| formula | symmetry | case | functional | remark | result |
|---|---|---|---|---|---|
| 4H-SiC | P63mc | point defect Cl_C, 4H polytype, hexagonal (h) C site, charge -1 | DFT (r2SCAN) | - | on-site force constant of Cl along the softest direction 7.1 eV/Å²; middle eigenvalue of the on-site force-constant matrix of Cl 11.9 eV/Å²; largest eigenvalue of the on-site force-constant matrix of Cl 12.9 eV/Å² |
| (111) surface of germanium with every outermost atom terminated by a single hydrogen atom | - | etch step (*Ge)GeH2F + HCl(g) → *GeH + GeH2ClF(g) (HCl breaking the last Ge-Ge back bond), 1.25 nm² cell | transition-state theory on r2SCAN+rVV10 | this method missed its lab check on barriers | log₁₀ of the barrier-crossing rate (s⁻¹ per free site) from the gas phase at 25 °C and 1 Torr -14.7; log₁₀ of the barrier-crossing rate (s⁻¹ per free site) from the gas phase at 250 °C and 1 Torr -7.2; log₁₀ of the barrier-crossing rate (s⁻¹ per free site) from the gas phase at 600 °C and 1 Torr -3.1; log10 of the forward rate constant (s⁻¹) at 25 °C, starting from the adsorbed reactant -10.1; log10 of the forward rate constant (s⁻¹) at 250 °C, starting from the adsorbed reactant -0.7; log10 of the forward rate constant (s⁻¹) at 600 °C, starting from the adsorbed reactant 4.3 |
| sinoite (Si2ON2) | - | point defect Ir_Si | hybrid DFT (HSE06) | - | zero-phonon line energy E_ZPL for capture of an electron by the defect with charge 0 3.30 eV; structural relaxation energy after a defect of charge 0 captures an electron 1.04 eV; average phonon energy for electron capture in charge state 0 84 meV; configuration-coordinate crossing-point barrier for electron capture by the 0 charge state 1.23 eV; luminescence peak if a centre of charge 0 captures an electron radiatively 2.26 eV; emission FWHM at 300 K for electron capture in charge state 0 0.72 eV |
| hexagonal Ti3SiC2 | P63/mmc | Cr interstitial migration | DFT (r2SCAN) | - | net Bader charge of the Cr atom in the transition state -0.04 e; μ(Cr) at the transition state 3.19 Bohr magnetons; relaxation volume at the saddle point 14.7 Å³; minimum Cr-Si distance at the transition state 2.34 Å; minimum Cr-Ti distance at the transition state 2.69 Å |
| NH2/NH-terminated β-Si3N4(0001) (6.0 NH2/nm², 6.0 NH/nm²) | - | etch step (*N)2(*NH)Si(CF3) + HF(g) → (*N)2(*NH)SiF + CHF3(g) (HF replacing CF3), 1.50 nm² cell | transition-state theory on rev-vdW-DF2//r2SCAN+rVV10 | r2SCAN+rVV10 missed its lab check on barriers; a higher saddle may lie on the way; a lower path may exist | log₁₀ of the barrier-crossing rate (s⁻¹ per free site) from the gas phase at 250 °C and 1 Torr -12.9; log₁₀ of the barrier-crossing rate (s⁻¹ per free site) from the gas phase at 600 °C and 1 Torr -6.0; log10 of the forward rate constant (s⁻¹) at 25 °C, starting from the adsorbed reactant -26.8; log10 of the forward rate constant (s⁻¹) at 250 °C, starting from the adsorbed reactant -9.1; log10 of the forward rate constant (s⁻¹) at 600 °C, starting from the adsorbed reactant 0.3 |
| the aqueous equilibrium [Ge(H2O)4]²⁺ + C4H4O6²⁻ ⇌ [Ge(C4H4O6)(H2O)] + 3 H2O | - | ligand, in any protonation state: L-tartrate | r2SCAN-D4/SMD//B3LYP-D4 with no outer waters | the same calculation in ωB97M-V/SMD missed its lab check; the method's mean absolute error on like measurements is 10.1 log units | decadic logarithm of the complexation constant at 25 °C 27.0 |
| orthorhombic Mo2C (molybdenum carbide) | Pbcn | Cl interstitial migration | RPBE on rescaled r2SCAN geometries | not checked against measurements; the lowest interstitial has a host atom off its site, which may take a high barrier to reach; in the undisturbed crystal it would dissolve less, bind to vacancies more strongly and perhaps move faster; the small cell strains the saddle, raising its energy; reaching this path from the most stable site may cost more | migration energy Em within the (010) plane excluding ZPE 2.20 eV; energy barrier to diffusion parallel to the (010) plane with zero-point vibrational energy from r2SCAN 2.18 eV |
| amorphous In-Ga-Zn oxide (In:Ga:Zn = 1:1:4) | - | Zn atom (bonded to 4 O; to 5 O without the defect; 2.85 Å from the defect) at interstitial H (charge -1; as a hydroxyl; nearest metals Zn at 2.5 Å, In at 2.6 Å, Zn at 2.9 Å, In at 2.9 Å and Zn at 3.4 Å) | DFT (r2SCAN) | such values missed their lab check; a learned potential made the glass; metals trap two of the electrons, and in HSE06 such forms are almost never as stable as charge +1; includes a lasting rearrangement of the glass | ⁶⁷Zn C_Q -32.8 MHz; ηQ 0.55 |
| Zn at an Ru site in a-Ru70Ta30 | - | mean over sites | DFT (r2SCAN) | this method missed its lab check; a learned potential made the glass; sites were chosen for an easy hop of the host's atom | relative activation energy for vacancy hopping vs Ru (barrier difference less binding) -0.46 eV |
| cubic ZnS (F-43m) doped with Br on 6.25% of the S sites (1.6×10²¹ cm⁻³) | - | periodic array of neutral dopants, at the undoped r2SCAN lattice, no spin-orbit coupling | TASK on r2SCAN geometries | the same calculation in HSE06 missed its lab check | theoretical Eg(doped) − Eg(undoped), taken between host-like band edges -0.121 eV |
| CH2OH adsorbed on Ru(10-15) precovered with 1.2 dmpd per nm² | - | 1.69 nm² cell, dmpd: 2,4-dimethylpentadienyl | rev-vdW-DF2 | - | net charge of the adsorbed species by Bader analysis -0.24 e; change in surface work function after adsorption -0.04 eV; highest-frequency harmonic mode of the adsorbate 3274 1/cm |
| clean monoclinic ZrO2(-111) slab | - | F atom (bonded to N; one of 3 alike) of intact adsorbed NF3, coverage 0.75 per nm² | PBEsol ΔSCF on r2SCAN+rVV10 geometries | its lab check passed, but had no case like this; at best metastable, as a reacted form is lower; less sure, as electrons probably drifted into a level that the hole pulls down | BE(F 1s) relative to E_vac of the surface prior to adsorption (single-line experimental calibration) 693.71 eV |